Calculations on Sr4Zn3HgAs4 in P1 with SOGGA11 yield a hole mass (harmonic mean over directions) of 0.650 m_e.
With r2SCAN+rVV10, we obtain for Bi₂CaS₄ in R3̄m, No. 166 (remark: without LO-TO splitting) a top optical phonon of 284 cm-1.
With rVV10, we obtain for Te₂V in R3m, No. 160 (remark: without LO-TO splitting) a top optical phonon of 270 cm-1.
With PBEsol+D3(BJ), we obtain for Ag₅FH₄ in R3̄m, No. 166 (on the lattice of Na5H4F) a theoretical smallest direct gap of 0.614 eV.